Calculated properties

We ran HISS on the Si(Ga)-Va(O) associate in ZnGaInO4 (P2/m, no. 10) (cation-ordered model, O sublattice site surrounded by 1 Ga + 3 In at 2.15 Å on average, spin moment 1 μB at charge +2 and 0 μB at charge +1, higher-energy local minimum at charge +1) (remark: one charge is never the lowest (negative U); the pair isn't bound at some charges; such values missed their lab check) and found that its vertical optical ionization energy, electron to the conduction band, initial charge state +1 is 1.86 eV and its vertical luminescence energy for valence-band hole capture, initial defect charge +1 is 2.19 eV. When the reaction triazole → C2H3N3* (with its ring open; triazole = 1,2,4-triazole) on bare Cu(111) (0.88 nm² cell, gas at 10 Pa) is calculated with transition-state theory on r²SCAN+rVV10 (remark: this method missed its lab check on sticking probabilities; with estimated vibrations), the log10(r_net / s⁻¹) per site at 150 °C, competing reactions neglected is -8.5, the log10(r_net / s⁻¹) per site at 250 °C, competing reactions neglected is -6.8, the log10(r_net / s⁻¹) per site at 350 °C, competing reactions neglected is -5.5 and the log10(r_net / s⁻¹) per site at 450 °C, competing reactions neglected is -4.7. We ran RPBE//rev-vdW-DF2 on SiO on the mixed aluminum/nickel-terminated NiAl (110) surface (remark: the same calculation in rev-vdW-DF2 missed its lab check) and found that its ΔE_ads (negative for stable adsorption) is -1.65 eV and its ΔE_form with H2O, SiH4 and H2 gases as the energy reference is -0.30 eV. When free-standing monolayer GeSe (puckered) is calculated with HSE06 (remark: such values missed their lab check), the VBM relative to the vacuum level is -5.12 eV. We ran rev-vdW-DF2 on decomposition of adsorbed MoO(C2H4)Cl2 to adsorbed MoOCl2 and adsorbed C2H4 on the Mo(110) surface (remark: further bonds break past the saddle) and found that its r(Mo···C) of the scissile bond in the transition structure is 2.73 Å, its abs(ν_imag) at the TS, rigid slab is 116 cm^-1, its net Bader charge of the adsorbate at the transition state is -2.16 e and its zero-point energy correction to the forward activation energy is -0.02 eV. We ran harmonic transition-state theory on rev-vdW-DF2 on the reaction RuCp2* → Ru(cyclo[CCHCHCHCH])(Cp)* + H* on Ru(0001) precovered with 10.1 H per nm² (A = 1.59 nm²) (remark: this method missed its lab check on clean surfaces' barriers; the search may have missed a lower arrangement of the layer; may be too fast, as any rise to the separated fragments isn't counted) and found that its log10 of the rate constant of the forward reaction in s⁻¹ at 200 °C is 13.0, its log10 of the rate constant of the forward reaction in s⁻¹ at 300 °C is 12.9 and its log10 of the rate constant of the forward reaction in s⁻¹ at 400 °C is 12.9. We ran r²SCAN on slip by [001] on (110) in IrAl (Pm-3m) (under 3% tensile strain along the plane's normal, counting the work against that constant stress) (remark: not checked against measurements) and found that its unstable stacking fault energy γ_usf with relaxation only normal to the slip plane is 1342 mJ/m², its position of the unstable stacking fault as a fraction of the slip vector (normal relaxation only) is 0.5 and its peak restoring shear stress from the GSFE curve, normal-only relaxation is 17.05 GPa. We ran ωB97M-V without VV10//ωB97X-D3(BJ) on gaseous Cu(OtBu) (name: (tert-butoxo)copper) (remark: not checked against measurements) and found that its electronic contribution to the mean static polarizability is 12.2 Å³. When the reaction BCl3 → BCl2* + Cl* (dissociative adsorption) on clean, OH-free siloxane surface of α-quartz SiO2(0001) (simulation cell of area 1.44 nm²) is calculated with transition-state theory on HSE06-D3(BJ)//r²SCAN+rVV10 with a CCSD(T) cluster correction (remark: r2SCAN+rVV10 missed its lab check on barriers; may be largely strain), the log10 of the pseudo-first-order rate constant (s⁻¹) for reaction of a free site with the gas at 1 Torr and 100 °C is -42.6, the log10 of the pseudo-first-order rate constant (s⁻¹) for reaction of a free site with the gas at 1 Torr and 200 °C is -33.4, the log10 of the pseudo-first-order rate constant (s⁻¹) for reaction of a free site with the gas at 1 Torr and 300 °C is -27.4, the log10 of the pseudo-first-order rate constant (s⁻¹) for reaction of a free site with the gas at 1 Torr and 400 °C is -23.1, the decadic logarithm of the unimolecular rate constant (s⁻¹) for reaction of the adsorbed complex at 100 °C is -36.5 and the decadic logarithm of the unimolecular rate constant (s⁻¹) for reaction of the adsorbed complex at 200 °C is -26.4. We ran harmonic transition-state theory on optB88-vdW//rev-vdW-DF2 on the dissociation of adsorbed Al(CH3)F2 into adsorbed Al(CH3)F and F on the Al/Co-terminated CoAl(110) surface (remark: the same calculation in rev-vdW-DF2 missed its lab check on barriers) and found that its log10 of the rate constant of the forward reaction in s⁻¹ at 200 °C is 6.7, its log10 of the rate constant of the forward reaction in s⁻¹ at 300 °C is 7.9, its log10 of the rate constant of the forward reaction in s⁻¹ at 400 °C is 8.7, its log10 kb (s⁻¹ per site, unit coverages) at 300 °C is 12.0 and its log10 of the reactive sticking coefficient at 300 °C is 0.0. We ran rev-vdW-DF2 on NH2* → NH* + H* on the Al-terminated Al3Ti(110) surface and found that its r(N···H) of the scissile bond in the transition structure is 1.43 Å, its abs(ν_imag) at the TS, rigid slab is 1270 cm^-1, its net Bader charge of the adsorbate at the transition state is -1.46 e and its zero-point energy correction to the forward activation energy is -0.19 eV. We ran HSE06 (relaxed in HSE06) on nitrogen incorporated in place of oxygen in an amorphous In-Zn-O network (In-to-Zn ratio of 2 to 1) (in place of an O atom that was bonded to two Zn (2.07, 2.10 Å) and two In (2.17, 2.32 Å)) (remark: a learned potential made the glass; not checked against measurements, and a related check on crystals missed; one site in one model) and found that its energy change on filling the oxygen vacancy from ½N2 (charge +2 before and -1 after, Fermi level at the conduction band edge, negative if favourable) is 2.11 eV.